Task: estimate the HSE06 result for extra C atom at an interstitial site near the amorphous Al2O3/amorphous InGaZn4O7 interface (5.7 Å into the amorphous InGaZn4O7 from interface 2, bonded to 3 O at charge +4, bonded to 1 In + 2 O at charge +2) (remark: one site in one model; its depth differs with its charge).
Answer: integrated spin density in charge state +4 0.00 μB, minimum bond length at the C atom (C–O bond), charge state +4 1.260 angstrom and intrinsic atomic orbital (IAO) partial charge of C in charge state +4 0.70 e

Q: What does HSE06 give for V_O–H complex near the a-HfO2/a-Al2O3 interface (1.9 Å deep in a-HfO2, measured from interface 1) (remark: one site in one model; the passivant doesn't stay bonded at the defect)?
A: The integrated spin density in charge state +3 is 0.00 μB, the minimum bond length at the H atom (H–O bond), charge state +3 is 0.961 angstrom and the intrinsic atomic orbital (IAO) partial charge of H in charge state +3 is 0.35 e.

Q: What does HSE06 give for gallium vacancy in the vicinity of the interface between a pseudomorphic In0.5Ga0.5As layer and InP(001) (in In0.5Ga0.5As, 2.3 Å from interface 1, bonded to 4 As atoms) (remark: one site in one model)?
A: The integrated spin density in charge state -2 is 1 μB, the shortest As-As distance across the vacancy in charge state -2 is 3.37 angstrom and the largest Hirshfeld atomic magnetic moment, on As, in charge state -2 is 0.25 μB.

Q: What does HSE06 give for regular As-As bond + H, near the Al2O3/In0.5Ga0.5As(001) interface, As-terminated (in the In0.5Ga0.5As layer, 1.2 Å from its lower arsenic-terminated (001) boundary with Al2O3 (interface 2)) (remark: one site in one model)?
A: The integrated spin density in charge state 0 is 1 μB, the minimum bond length at the H atom (H–As bond), charge state 0 is 1.515 angstrom, the intrinsic atomic orbital (IAO) partial charge of H in charge state 0 is -0.01 e and the largest Hirshfeld atomic magnetic moment, on As, in charge state 0 is 0.66 μB.